Calculated properties

compound & symmetry & case & method & remark & formation energy from the elements [eV/atom] \\
\hline
Cu$_{2}$Ca$_{3}$O$_{4}$Br$_{2}$ & I4/mmm, No. 139 & atomically thin sheet, 1L & MACE-MPA-0 (machine-learned potential) & doubtful: it includes the strain energy of another functional's geometry & -1.99 \\